r²SCAN gives AcInSi (Imma) a volume per atom of 27.7 Å³ per atom.